DFT results

At the optB88-vdW//rev-vdW-DF2 level, the surface reaction H2_ads + Cl_ads → HCl_ads + H_ads on W(110) (remark: not checked against measurements) shows a Δ_rE for separately adsorbed species of 1.32 eV.
At the RPBE//rev-vdW-DF2 level, CH3OH* → CH3O* + H* on Rh(111) already carrying 9.9 × 10¹⁴ CO/cm² (A = 1.01 nm²) (remark: not checked against measurements) shows a Δ_rE for separately adsorbed species of 0.61 eV.
At the rev-vdW-DF2//r2SCAN+rVV10 level, the reaction [C2H5O]* + Hf(NMe2)4 → NMe2* + [C2H5O]Hf(NMe2)3 (Hf(NMe2)4 = tetrakis(dimethylamido)hafnium) at a full inhibitor layer of ethanol (bound by EtOH + OH* → C2H5O* + H2O; 5.4 per nm²), less one molecule per cell, on a-Al2O3 with an OH site density of 7.2 sites/nm² (supercell area of 1.11 nm²) (remark: not checked against measurements; one patch of a glass that a learned potential made; the separated products may be too high; the slab has a lower form) shows a reaction energy between isolated reactants and isolated products of -0.09 eV.
At the r2SCAN+rVV10//rev-vdW-DF2 level, the elementary step Ir(CH2CCH2)(CO)3* + * → Ir(CO)3* + CH2CCH2* on Ir(211) (remark: this method puts whole depositions too far uphill) shows a Δ_rE for separately adsorbed species of -1.25 eV.
According to optB88-vdW//r2SCAN+rVV10, the reaction MoCl5 → MoCl4* + Cl* at a full inhibitor layer of 1-hexene (bound by BuCHCH2 → C6H11* + ½ H2; 0.7 per nm²) on clean (110) facet of Mo (supercell area of 1.54 nm²) (remark: not checked against measurements; other bonds change too) has a reaction energy to the adsorbed products, relative to the separated reactants of -9.41 eV.
According to RPBE//rev-vdW-DF2, the reaction Ti(N(CH3)2)3(Cp)* → Ti(N(CH3)2)2(Cp)* + N(CH3)2* on Si-terminated C49-TiSi2(021) (axes a < c < b) (remark: this method puts whole depositions too far uphill) has a Δ_rE for separately adsorbed species of -0.58 eV.
According to HSE06-D3(BJ)//r2SCAN+rVV10, the reaction N-H* + AlMe2(OiPr) → N-AlMe(OiPr)* + CH4 (AlMe2(OiPr) = isopropoxodimethylaluminium) on amorphous Si3N4 with 4.3 NH2 and 4.3 NH per nm² (1.16 nm² cell) (remark: not checked against measurements; its edge-sharing tetrahedra may be unusually reactive; one patch of a glass that a learned potential made; the slab has a lower form) has a reaction energy to the adsorbed products, relative to the separated reactants of -2.57 eV, a reaction energy between isolated reactants and isolated products of -2.41 eV and a by-product desorption energy of 0.16 eV.
According to rev-vdW-DF2, the reaction B2* → 2 B* on Ru(10-15) (remark: not checked against measurements) has a Δ_rE for separately adsorbed species of -0.84 eV.
According to rev-vdW-DF2//r2SCAN+rVV10, the reaction Hf(MeCp)2Me(OMe) → Hf(MeCp)2(OMe)* + Me* (Hf(MeCp)2Me(OMe) = methoxo(methyl)bis(methylcyclopentadienyl)hafnium) at a full inhibitor layer of acetic acid (bound by AcOH → C2H3O2* + ½ H2; 6.7 per nm²) on bare Cu(111) (1.48 nm² cell) (remark: not checked against measurements; a product has no bond to the surface, and might desorb; the inhibitors move aside, over an unknown barrier) has a reaction energy to the adsorbed products, relative to the separated reactants of 1.09 eV.
At the rev-vdW-DF2 level, adsorbed Si2H6 + adsorbed Cl → adsorbed SiH3SiH2 + adsorbed HCl on Si-terminated tetragonal MoSi2(112) (remark: not checked against measurements) shows a Δ_rE for separately adsorbed species of 0.60 eV.
At the RPBE//r2SCAN+rVV10 level, the reaction HfCp(NMe2)3 → Hf(C5H5)(NMe2)2* + NMe2* (HfCp(NMe2)3 = (cyclopentadienyl)tris(dimethylamido)hafnium) on clean (100)-oriented TiN surface (supercell area of 1.16 nm²) (remark: not checked against measurements) shows an adsorbed-product state energy with respect to the isolated reactants (with annealing of the surface) of 1.63 eV.
According to rev-vdW-DF2//r2SCAN+rVV10, the etch step (*Si)SiF3 + HCl(g) → *SiH + SiClF3(g) (HCl breaking the last Si-Si back bond; once the site has reacted with 2 HF) on Si(111) terminated with one H per outermost Si atom (cell area 1.15 nm²) (remark: not checked against measurements; other bonds change too) has an E(adsorbed products) − E(separated reactants) of -0.62 eV.
According to r2SCAN+rVV10, the etch step (*Ge)(*Si)SiCl2 + H(g) → (*Ge)SiHCl2 + *Si• (H• breaking the Si-Si back bond; once the site has reacted with 1 Cl2) on Si0.5Ge0.5(100)-(2×1), with one Cl on each dimer atom (1.22 nm² cell) (remark: not checked against measurements; includes the strain of a crowded layer; one random arrangement of the alloy) has an energy change of reaction from isolated reactants to product, best site found of -2.15 eV.
At the optB88-vdW//r2SCAN+rVV10 level, the reaction Hhfac → hfac* + H* (by O-H scission, opening one of the surface's Si-O bonds; Hhfac = hexafluoroacetylacetone (enol)) on methylated amorphous SiO2 (a model of SiOCH), with 2.8 Si-CH3 and 1.4 OH per nm² (1.45 nm² cell) (remark: not checked against measurements; one patch of a glass that a learned potential made; the slab may have a lower form) shows a reaction energy to the adsorbed products, relative to the separated reactants of -0.02 eV.
At the r2SCAN+rVV10//rev-vdW-DF2 level, CH3N(CH3)CH2C* → CH3N(CH3)CHC* + H* on Al/Ni-terminated NiAl(110) (remark: not checked against measurements) shows a Δ_rE for separately adsorbed species of -0.13 eV.
At the RPBE//rev-vdW-DF2 level, the elementary step TiI4* + AlH3* → AlH3I* + TiI3* on the Al-terminated (110) surface of γ-TiAl (remark: this method puts whole depositions too far uphill; may include the slab's own magnetism; an adsorbed state has a lower form, perhaps behind a barrier; a bond is so stretched that an adsorbate may be little more than its pieces) shows a Δ_rE for separately adsorbed species of -1.60 eV.
According to rev-vdW-DF2 on r2SCAN+rVV10 geometries, the reaction Si-O + H2 → Si-H + H-O of one molecule with one Si-O bond in organosilicate glass (SiCOH) with one methyl group to each Si (modelled as Si22C22O33H66) (lowest found in a search over such bonds) (remark: the same calculation in r2SCAN+rVV10 missed its lab check on reaction energies; the glass is a bond-switching model) has a reaction energy relative to the gas-phase molecule and the pristine glass (negative = exothermic) of 0.71 eV.
At the rev-vdW-DF2//r2SCAN+rVV10 level, the reaction GeH4(g) + H* → GeH3* + H2(g) (exchange with a surface group; the molecule's Ge atom gives one of its own H atoms to the leaving group, and takes the surface's) at a surface Si atom on H-terminated Si(001)-(2×1) with a subsurface P neighbour (one atom, just below the reaction site) (surface supercell of 2.36 nm²) (remark: not checked against measurements; other bonds change too; the product isn't quite the equation's) shows an energy of the separated products relative to the separated reactants of 0.82 eV, a reaction energy excluding product desorption (separated reactants to adsorbed products) of 0.78 eV and a product desorption energy of 0.04 eV.